Simulation summary

## orthorhombic Y2IrNi(110) surface (Amm2, orthorhombic), t_film = 8.4 Å
DFT (PBEsol) results
surface energy: 1.3 J/m2

## tetragonal ZrMnPt2(100) surface (I4/mmm, tetragonal), t_film = 12.0 Å
PET-OMat-S (machine-learned potential) results
surface energy: 1.7 J/m2

## half-Heusler NbCoGe(110) surface, t_film = 18.0 Å
HISS results
remark: doubtful: it includes the strain energy of another functional's geometry
surface energy: 2.9 J/m2

## RaCd2As2 (P-3m1), (11-20) surface, 6.8 Å film
DFT (PBEsol) results
surface energy: 0.6 J/m2

## CuHgSI (Pna21), (010) surface, 12.5 Å film
hybrid DFT (HSE06) results
surface energy: 0.2 J/m2

## Cs2HgClBr3 (Immm), (100) surface, 8.2 Å film
DFT (PBEsol) results
surface energy: 0.1 J/m2

## orthorhombic Ba3Sr2Pd(100) surface (Immm, orthorhombic), t_film = 8.7 Å
PET-OMat-S (machine-learned potential) results
surface energy: 0.3 J/m2

## monoclinic CaBiO3(010) surface (P21/c, monoclinic), t_film = 6.0 Å
DFT (r2SCAN) results
surface energy: 0.8 J/m2

## tetragonal Fe4NiAl5(110) surface (P4/mmm, tetragonal), t_film = 6.1 Å
EAM (force field) results
surface energy: 1.3 J/m2

## orthorhombic ordered Hf0.5Zr0.5Zn2(100) surface (Immm, orthorhombic), t_film = 6.4 Å
r2SCAN+SOC results
surface energy: 1.8 J/m2

## orthorhombic UAl4 (uranium tetraaluminide) (Imma, orthorhombic), (100) surface, t_film = 4.3 Å
SevenNet-l3i5 (machine-learned potential) results
remark: not the ground state
surface energy: 1.2 J/m2

## tetragonal MgYSc4(110) surface (P4/mmm, tetragonal), t_film = 9.4 Å
DFT (PBEsol) results
surface energy: 1.1 J/m2